CaLa2RhS5O in P1, #1
functional: HSE06
remark: doubtful: it includes the strain energy of another functional's geometry
energy of formation: -1.86 eV/atom

Hg2Zn3Te5 in I-4m2
functional: PET-OMAD-S+D3(BJ) (machine-learned potential)
energy of formation: -0.20 eV/atom

NiOsAl4B4 in P4/m, #83
functional: HSE06
remark: doubtful: it includes the strain energy of another functional's geometry
energy of formation: -0.25 eV/atom

Ta8Nb3 in C2/m, #12
functional: HSE06
remark: doubtful: it includes the strain energy of another functional's geometry
energy of formation: 0.00 eV/atom

ZnSnAsSb in Cc, #9
functional: AM05
energy of formation: -0.01 eV/atom

Co2SiGe in Cm, #8
functional: PET-OMat-S (machine-learned potential)
energy of formation: -0.33 eV/atom

LaIrZn in P-62m, #189
functional: MS-B86bl
energy of formation: -0.54 eV/atom

L12 Pt3In in Pm-3m, #221
functional: r2SCAN+SOC
remark: doubtful: it includes the strain energy of another functional's geometry
energy of formation: -0.40 eV/atom

MoWRu6Ge8 in R3, #146
functional: MACE-MPA-0 (machine-learned potential)
energy of formation: -0.24 eV/atom

RuPd7Pt in Imm2, #44
functional: PET-OMat-S (machine-learned potential)
energy of formation: 0.04 eV/atom

Co3Ru3Ge2Si in P-62m, #189
functional: r2SCAN+rVV10
energy of formation: -0.12 eV/atom

Ni4Co8PdPt3 in P3m1, #156
functional: PET-OMat-S (machine-learned potential)
energy of formation: 0.02 eV/atom

YNi2Zn4 in P42/mnm, #136
functional: LDA
remark: doubtful: it includes the strain energy of another functional's geometry
energy of formation: -0.35 eV/atom

Zr3TiN4 in I4/mmm
functional: vdW-DF2
remark: doubtful: it includes the strain energy of another functional's geometry
energy of formation: -1.64 eV/atom

In2Ga2SSe3 in Pm, #6, two-dimensional structure, 1L
functional: LDA
remark: doubtful: it includes the strain energy of another functional's geometry
energy of formation: -0.50 eV/atom

Sc2CuS in Cmcm, #63
functional: optB88-vdW
remark: doubtful: it includes the strain energy of another functional's geometry
energy of formation: -1.25 eV/atom

Mo2Se3S in P-1, #2
functional: LDA
remark: doubtful: it includes the strain energy of another functional's geometry
energy of formation: -0.66 eV/atom

Ni5GaSe2 in I4/mmm, sheet, 1 layer
functional: rVV10
energy of formation: -0.24 eV/atom

Zr2V2CuAg3Ga8 in Fmm2, #42
functional: r2SCAN+D3(BJ)-ATM
remark: doubtful: it includes the strain energy of another functional's geometry
energy of formation: -0.15 eV/atom

Y3Cu4Ga4 in Immm, #71
functional: PET-MAD-S 1.6 (machine-learned potential)
energy of formation: -0.51 eV/atom

Ba4TeSeH4 in Cmmm, #65
functional: PBEsol
energy of formation: -1.06 eV/atom

InGe6Te8 in R-3, #148
functional: r2SCAN+rVV10
energy of formation: -0.03 eV/atom

Ti4CuGa5 in P4/m, #83
functional: r2SCAN+SOC
remark: doubtful: it includes the strain energy of another functional's geometry
energy of formation: -0.46 eV/atom

CaLa2Ag2Al7 in R3m
functional: r2SCAN+rVV10
remark: doubtful: it includes the strain energy of another functional's geometry
energy of formation: -0.44 eV/atom

In4BiSb3O8 in R-3m, #166
functional: r2SCAN
energy of formation: -1.33 eV/atom

HfTiZr2Co2Si4 in C222
functional: SevenNet-l3i5 (machine-learned potential)
energy of formation: -0.65 eV/atom

Y3NiZn2Al3 in P-62m, #189
functional: optB86b-vdW
remark: doubtful: it includes the strain energy of another functional's geometry
energy of formation: -0.57 eV/atom

In2Ga3P4As in Cm, #8
functional: MS-PBEl
remark: doubtful: it includes the strain energy of another functional's geometry
energy of formation: -0.30 eV/atom

VCl2I in Cmcm, #63
functional: r2SCAN
remark: doubtful: it includes the strain energy of another functional's geometry
energy of formation: -1.35 eV/atom

Ti12HfIn3 in Imm2
functional: r2SCAN
energy of formation: -0.12 eV/atom

Pt4Ni3Sn in I4/mmm, #139
functional: AM05
remark: doubtful: it includes the strain energy of another functional's geometry
energy of formation: -0.17 eV/atom

W3Pd in Pm-3n, #223
functional: r2SCAN
energy of formation: 0.24 eV/atom